First-principles data

* Hf1 Si1 Ta1 (space group Ima2): DFT-r2SCAN calculated band gap 0.00 eV
* Cd1 Mg3 O4 (space group P4/nmm): DD-RSH-CAM calculated band gap 4.20 eV